Calculated properties

According to AM05, the point defect Ga_Zn in chalcopyrite ZnSnAs2 (site fraction 1/8) (remark: doubtful: it includes the strain energy of another functional's geometry) has a substitution energy of 0.04 eV.

At the r2SCAN-L level, the point defect W_Pt in PtN2 (Pa-3) (site fraction 1/8) shows a substitution energy of 0.76 eV.

At the DFT-PBEsol level, Nb substituting for W in WMoPd4 (P4/mmm) (1 in 9) (remark: doubtful) shows a substitution energy of -0.85 eV.

At the r2SCAN+SOC level, the point defect Na_Ge in stannite Cu2CdGeSe4 (I-42m) (site fraction 1/4) shows a substitution energy of 0.59 eV.

According to DFT (r2SCAN), the point defect Ru_Ir (site 1 of 2) in NbWIr3Co3 (Amm2) (site fraction 1/12) has a substitution energy of 0.55 eV.

According to PET-MAD-S 1.6 (machine-learned potential), the point defect Ge_Se in 1T-TiSe2 (site fraction 1/18) (remark: doubtful: it includes the strain energy of another functional's geometry) has a substitution energy of 3.09 eV.

At the PET-OMat-S (machine-learned potential) level, W substituting for Zr (next to 4 Hf, 4 Zn and 4 Zr) in HfZr4Zn3 (P4/mmm) (1 in 16) shows a substitution energy of 1.27 eV.

At the r2SCAN+SOC level, the point defect Nb_Sc (site 3 of 3) in YSc3Cu4 (P4/mmm) (site fraction 1/12) shows a substitution energy of 1.15 eV.